Simulation summary

| formula | space group | case | functional | result |
|---|---|---|---|---|
| CoGeNi3Si3 | Pm | - | MACE-MPA-0 (machine-learned potential) | G_VRH 73.02 GPa; Young's modulus (Voigt–Reuss–Hill average) 190.3 GPa |
| Hg2Zn3SeTe4 | Imm2 | +3% biaxial strain in the (001) plane | DFT-PBEsol | volume per atom 29.9 Å^3/atom |